Computed values

crystal  functional  remark  Hf 4f7/2 binding energy (interior line, about 5 Å deep, referenced to the vacuum level, calibrated to one measured line) [eV]
hydroxylated monoclinic HfO2(-111), with 2.3 terminal OH and 2.3 bridging OH per nm²  r2SCAN ΔSCF on r2SCAN+rVV10 geometries  its lab check passed, but had no case like this; its calibration, in a metal, may not carry over  21.33